Calculated properties

| formula | space group | functional | remark | enthalpy of formation [eV per atom] |
|---|---|---|---|---|
| Ga1 H1 Na1 Sb1 | No. 156 | vdW-DF2 | - | -0.28 |
| Cu1 Nb1 | No. 59 | DFT (PBEsol) | - | 0.12 |
| Ni3 Si2 Zn1 | No. 191 | AM05 | - | -0.48 |
| Cd1 I4 Ta1 | No. 12 | DFT (r2SCAN) | doubtful: it includes the strain energy of another functional's geometry | -0.45 |
| Ga5 N4 Sb1 | No. 44 | DFT-LDA | doubtful: it includes the strain energy of another functional's geometry | -0.43 |
| ordered CsMn₂Se₁.₅S₀.₅ | No. 38 | SevenNet-l3i5 (machine-learned potential) | not the ground state; doubtful: it relaxed to a cell whose proportions differ from the given one's by over 8% | -0.64 |
| Ir1 Mg4 Pt1 Si2 | No. 187 | PET-OMat-S (machine-learned potential) | - | -0.61 |
| BaCa3H4N4 | I4mm | TPSS | - | -0.66 |